{"formula": "MnFe2Al", "sg": "Fm-3m", "case": "in the MnFe2Ga lattice", "xc": "PBEsol+DMFT", "largest paramagnetic-state d-shell local moment at long times [μ_B]": 2.788, "highest instantaneous on-site magnetic moment of the d electrons [μ_B]": 3.135}
{"formula": "HfNbWC2", "sg": "R3m", "xc": "PBEsol+DMFT", "largest paramagnetic-state d-shell local moment at long times [μ_B]": 0.000, "highest instantaneous on-site magnetic moment of the d electrons [μ_B]": 1.654, "ratio of the quasiparticle effective mass to the band mass": 1.009}
{"formula": "Zr2TiVAs2", "sg": "Immm", "xc": "PBEsol+DMFT", "largest paramagnetic-state d-shell local moment at long times [μ_B]": 0.255, "highest instantaneous on-site magnetic moment of the d electrons [μ_B]": 1.845, "ratio of the quasiparticle effective mass to the band mass": 1.190}
{"formula": "LiTiPtGa", "sg": "F-43m", "xc": "PBEsol+DMFT", "largest paramagnetic-state d-shell local moment at long times [μ_B]": 0.000, "highest instantaneous on-site magnetic moment of the d electrons [μ_B]": 1.618}
{"formula": "nickel diselenide", "sg": "P-3m1", "xc": "PBEsol+DMFT", "largest paramagnetic-state d-shell local moment at long times [μ_B]": 0.074, "highest instantaneous on-site magnetic moment of the d electrons [μ_B]": 1.083, "ratio of the quasiparticle effective mass to the band mass": 1.151}
{"formula": "Ba2MnTeO6", "sg": "Fm-3m", "case": "+1.5% biaxial strain in the (001) plane, other dimensions held", "xc": "PBEsol+DMFT", "remark": "not the ground state", "largest paramagnetic-state d-shell local moment at long times [μ_B]": 4.820, "highest instantaneous on-site magnetic moment of the d electrons [μ_B]": 4.838}
{"formula": "CrTiWN3", "sg": "P3m1", "xc": "PBEsol+DMFT", "largest paramagnetic-state d-shell local moment at long times [μ_B]": 0.778, "highest instantaneous on-site magnetic moment of the d electrons [μ_B]": 2.066, "ratio of the quasiparticle effective mass to the band mass": 1.593}
{"formula": "IrNiCu", "sg": "P3m1", "case": "in the CoNiCu lattice", "xc": "PBEsol+DMFT", "largest paramagnetic-state d-shell local moment at long times [μ_B]": 0.208, "highest instantaneous on-site magnetic moment of the d electrons [μ_B]": 1.032, "ratio of the quasiparticle effective mass to the band mass": 1.440}
{"formula": "TiSnS2Te2", "sg": "P3m1", "xc": "PBEsol+DMFT", "largest paramagnetic-state d-shell local moment at long times [μ_B]": 0.055, "highest instantaneous on-site magnetic moment of the d electrons [μ_B]": 1.541, "ratio of the quasiparticle effective mass to the band mass": 1.110}
{"formula": "VMoWS4", "sg": "Cm", "xc": "PBEsol+DMFT", "remark": "not the ground state", "largest paramagnetic-state d-shell local moment at long times [μ_B]": 2.716, "highest instantaneous on-site magnetic moment of the d electrons [μ_B]": 2.950}
{"formula": "titanium(I) fluoride", "sg": "R-3m", "case": "(0001) biaxial strain, ε_∥ = +2%, ε_⊥ = 0", "xc": "PBEsol+DMFT", "largest paramagnetic-state d-shell local moment at long times [μ_B]": 0.084, "highest instantaneous on-site magnetic moment of the d electrons [μ_B]": 1.552, "ratio of the quasiparticle effective mass to the band mass": 1.252}
{"formula": "palladium monotelluride", "sg": "R3m", "xc": "PBEsol+DMFT", "largest paramagnetic-state d-shell local moment at long times [μ_B]": 0.017, "highest instantaneous on-site magnetic moment of the d electrons [μ_B]": 0.764, "ratio of the quasiparticle effective mass to the band mass": 1.030}
{"formula": "Zr3Cu2NiGa3", "sg": "P-62m", "xc": "PBEsol+DMFT", "largest paramagnetic-state d-shell local moment at long times [μ_B]": 0.010, "highest instantaneous on-site magnetic moment of the d electrons [μ_B]": 1.010, "ratio of the quasiparticle effective mass to the band mass": 1.017}
{"formula": "TaPd", "sg": "Pmma", "xc": "PBEsol+DMFT", "largest paramagnetic-state d-shell local moment at long times [μ_B]": 0.029, "highest instantaneous on-site magnetic moment of the d electrons [μ_B]": 0.843, "ratio of the quasiparticle effective mass to the band mass": 1.011}
{"formula": "titanium monoarsenide", "sg": "P63/mmc", "case": "+4.5% strain along [11-20], no Poisson relaxation", "xc": "PBEsol+DMFT", "largest paramagnetic-state d-shell local moment at long times [μ_B]": 0.131, "highest instantaneous on-site magnetic moment of the d electrons [μ_B]": 1.618, "ratio of the quasiparticle effective mass to the band mass": 1.219}
{"formula": "MoPt2Al", "sg": "P4/mmm", "xc": "PBEsol+DMFT", "largest paramagnetic-state d-shell local moment at long times [μ_B]": 0.195, "highest instantaneous on-site magnetic moment of the d electrons [μ_B]": 1.802, "ratio of the quasiparticle effective mass to the band mass": 1.092}
{"formula": "B2 NiMn", "sg": "Pm-3m", "case": "uniaxial strain ∥ [111]: +4.5%", "xc": "PBEsol+DMFT", "largest paramagnetic-state d-shell local moment at long times [μ_B]": 3.686, "highest instantaneous on-site magnetic moment of the d electrons [μ_B]": 3.809}
{"formula": "MnPtO3", "sg": "R-3", "xc": "PBEsol+DMFT", "largest paramagnetic-state d-shell local moment at long times [μ_B]": 4.792, "highest instantaneous on-site magnetic moment of the d electrons [μ_B]": 4.814}
{"formula": "Hf2Rh", "sg": "I4/mcm", "xc": "PBEsol+DMFT", "largest paramagnetic-state d-shell local moment at long times [μ_B]": 0.050, "highest instantaneous on-site magnetic moment of the d electrons [μ_B]": 1.233, "ratio of the quasiparticle effective mass to the band mass": 1.016}
{"formula": "FeRhCoSi", "sg": "F-43m", "case": "uniaxial strain ∥ [001]: -1%", "xc": "PBEsol+DMFT", "largest paramagnetic-state d-shell local moment at long times [μ_B]": 2.684, "highest instantaneous on-site magnetic moment of the d electrons [μ_B]": 2.848}
{"formula": "LiTiTe2", "sg": "P-3m1", "case": "in the LiScTe2 lattice", "xc": "PBEsol+DMFT", "largest paramagnetic-state d-shell local moment at long times [μ_B]": 0.749, "highest instantaneous on-site magnetic moment of the d electrons [μ_B]": 1.674, "ratio of the quasiparticle effective mass to the band mass": 1.764}
{"formula": "ScRhPtAu", "sg": "Pmmm", "xc": "PBEsol+DMFT", "largest paramagnetic-state d-shell local moment at long times [μ_B]": 0.150, "highest instantaneous on-site magnetic moment of the d electrons [μ_B]": 1.189, "ratio of the quasiparticle effective mass to the band mass": 1.123}
{"formula": "corundum-type V2O3", "sg": "R-3c", "case": "+1.6% uniaxial strain along [0001]", "xc": "PBEsol+DMFT", "largest paramagnetic-state d-shell local moment at long times [μ_B]": 1.585, "highest instantaneous on-site magnetic moment of the d electrons [μ_B]": 2.050, "ratio of the quasiparticle effective mass to the band mass": 4.672}
{"formula": "Fe4Pd6ZnAg", "sg": "I4/mmm", "xc": "PBEsol+DMFT", "largest paramagnetic-state d-shell local moment at long times [μ_B]": 2.841, "highest instantaneous on-site magnetic moment of the d electrons [μ_B]": 2.968}
{"formula": "HfZrNbTe6", "sg": "P3m1", "case": "(0001) plane strained biaxially by -1.6%", "xc": "PBEsol+DMFT", "largest paramagnetic-state d-shell local moment at long times [μ_B]": 0.285, "highest instantaneous on-site magnetic moment of the d electrons [μ_B]": 1.795, "ratio of the quasiparticle effective mass to the band mass": 1.122}
{"formula": "Ti2Cd", "sg": "Fmmm", "xc": "PBEsol+DMFT", "largest paramagnetic-state d-shell local moment at long times [μ_B]": 0.136, "highest instantaneous on-site magnetic moment of the d electrons [μ_B]": 1.698, "ratio of the quasiparticle effective mass to the band mass": 1.208}
{"formula": "V4Mn2Ir5Ru", "sg": "I4/mmm", "xc": "PBEsol+DMFT", "largest paramagnetic-state d-shell local moment at long times [μ_B]": 3.509, "highest instantaneous on-site magnetic moment of the d electrons [μ_B]": 3.681}
{"formula": "V2ZrN", "sg": "Cmmm", "xc": "PBEsol+DMFT", "largest paramagnetic-state d-shell local moment at long times [μ_B]": 0.288, "highest instantaneous on-site magnetic moment of the d electrons [μ_B]": 1.851, "ratio of the quasiparticle effective mass to the band mass": 1.290}
{"formula": "Ta5NbS6", "sg": "P-31m", "xc": "PBEsol+DMFT", "largest paramagnetic-state d-shell local moment at long times [μ_B]": 0.152, "highest instantaneous on-site magnetic moment of the d electrons [μ_B]": 1.693, "ratio of the quasiparticle effective mass to the band mass": 1.022}
{"formula": "Mn2GaSi", "sg": "P4/mmm", "case": "in the Mn2AlSi lattice", "xc": "PBEsol+DMFT", "largest paramagnetic-state d-shell local moment at long times [μ_B]": 1.035, "highest instantaneous on-site magnetic moment of the d electrons [μ_B]": 2.135, "ratio of the quasiparticle effective mass to the band mass": 2.226}
{"formula": "LaCo2B2", "sg": "I4/mmm", "xc": "PBEsol+DMFT", "largest paramagnetic-state d-shell local moment at long times [μ_B]": 0.051, "highest instantaneous on-site magnetic moment of the d electrons [μ_B]": 1.416, "ratio of the quasiparticle effective mass to the band mass": 1.151}
{"formula": "Ta2AlCo5", "sg": "C222", "xc": "PBEsol+DMFT", "largest paramagnetic-state d-shell local moment at long times [μ_B]": 0.536, "highest instantaneous on-site magnetic moment of the d electrons [μ_B]": 1.523, "ratio of the quasiparticle effective mass to the band mass": 1.609}